compound  system  theory  remark  log10 of an upper bound on the high-pressure rate constant in s⁻¹ (200 °C)  log10 of an upper bound on the high-pressure rate constant in s⁻¹ (300 °C)  log10 of an upper bound on the high-pressure rate constant in s⁻¹ (400 °C)
the gas-phase reaction MoCp(allyl)(CO)2 → Mo(allyl)(CO)2 + Cp  -  a collision-limit estimate on PBE0-D3(BJ)  not checked against measurements; a ground state's spin is unsure  -29.8  -20.9  -14.6
gas-phase reaction MoCl5(PMe3) → MoCl5 + PMe3  -  a collision-limit estimate on ωB97M-V//PBE0-D3(BJ)  not checked against measurements  3.0  5.7  7.6
the gas-phase reaction AlH2F → AlH2 + F  -  a collision-limit estimate on r2SCAN-D4//PBE0-D3(BJ)  not checked against measurements  -54.5  -42.0  -33.3
the gas-phase reaction SiMe3(NHEt) → SiMe3 + NHEt  -  a collision-limit estimate on CCSD(T)//PBE0-D3(BJ)  not checked against measurements  -27.9  -19.6  -13.9
gas-phase reaction BCl2(NMe2) → BCl2 + NMe2  -  a collision-limit estimate on ωB97M(2)//PBE0-D3(BJ)  not checked against measurements  -38.6  -28.4  -21.3
gas-phase reaction [Sr(NMe2)2]2 → 2 Sr(NMe2)2  -  a collision-limit estimate on PBE0-D3(BJ)  not checked against measurements  -8.9  -4.1  -0.7
gas-phase reaction AlCl3(AsH3) → AlCl3 + AsH3  -  a collision-limit estimate on PBE0-D3(BJ)  not checked against measurements  9.5  10.8  11.8
gas-phase reaction Si(GeH3)(NMe2)3 → Si(NMe2)3 + GeH3  -  a collision-limit estimate on PBE0-D3(BJ)  not checked against measurements  -14.4  -8.6  -4.5
gas-phase reaction PH2Cl → PH2 + Cl  -  a collision-limit estimate on ωB97M(2)//PBE0-D3(BJ)  not checked against measurements  -19.6  -13.4  -9.0
the gas-phase reaction Fe(dmbd)(CO)3 → Fe(dmbd)(CO)2 + CO  dmbd: 2,3-dimethylbutadiene  a collision-limit estimate on r2SCAN-D4//PBE0-D3(BJ)  not checked against measurements; a ground state's spin is unsure  -5.2  -0.9  2.1
gas-phase reaction CoCl(CO)4 → CoCl(CO)3 + CO  -  a collision-limit estimate on ωB97M-V//PBE0-D3(BJ)  not checked against measurements; unsure, as CCSD(T) disagrees; a ground state's spin is unsure; at the collision or kT/h limit  13.0  13.1  13.1
gas-phase reaction Cr(CO)5(NH3) → Cr(CO)5 + NH3  -  a collision-limit estimate on CCSD(T)//PBE0-D3(BJ)  not checked against measurements; the program warned about an electronic state  3.9  6.3  8.0